| Formula | System | Theory | Remark | Result |
|---|---|---|---|---|
| O vacancy plus added SH near the interface between amorphous SiO$_2$ and the amorphous InGaZnO$_4$ beneath it | 1.3 Å into the a-InGaZnO$_4$ from interface 1 | r2SCAN meta-GGA | one site in one model; the glass itself may hold the carrier; the passivant doesn't stay bonded at the defect; includes a wider rearrangement of the stack; an unsure charge correction; the same calculation in HSE06 missed its lab check | (+5/+1) charge transition level above the VBM of amorphous InGaZnO$_4$ 0.92 eV |
| near-interface C_O plus F in an a-HfO$_2$/a-InGaZnO$_4$ stack | 6.1 Å into the a-InGaZnO$_4$ from interface 1 | HISS | one site in one model; one charge is only metastable; includes a wider rearrangement of the stack; an unsure charge correction; the same calculation in HSE06 missed its lab check | (+5/+4) charge transition level above the VBM of amorphous InGaZnO$_4$ 8.51 eV; (+5/+3) charge transition level above the VBM of amorphous InGaZnO$_4$ 4.86 eV |